DFT results

tetragonal Pd$_{4}$CoNiIn$_{6}$ in I4/mmm, #139; hybrid DFT (HSE06); volume 17.0 Å³/atom
monoclinic CdBH$_{5}$ in C2/c, #15, -0.5% biaxial strain in the (001) plane; SOGGA; volume 9.4 Å³/atom